Simulation summary

crystal, case, theory, remark, "transition-state level, with the zero of energy at the separated reactants [eV]", surface reaction barrier starting from the adsorbed state [eV], "transition-state energy difference between the inhibited and uninhibited surfaces (inhibited − uninhibited, each at its best site) [eV]", "reaction energy to the adsorbed products, relative to the separated reactants [eV]", ΔE_r for non-interacting reactants going to non-interacting products [eV]
methylated amorphous SiO₂ with 2.8 Si-CH₃/nm² and 1.4 OH/nm² (model of SiOCH), "reaction O-H* + RuCp2 → O-Ru(C5H5)* + CpH (RuCp2 = bis(cyclopentadienyl)ruthenium) at a full inhibitor layer of butylphosphonic acid (bound by BuPO3H2 + OH* → PC4H10O3* + H2O; 0.7 per nm²), 1.45 nm² supercell", rev-vdW-DF2//r2SCAN+rVV10, not checked against measurements; one patch of a glass that a learned potential made; the slab may have a lower form, 1.77, 2.43, 0.40, 1.02, 2.57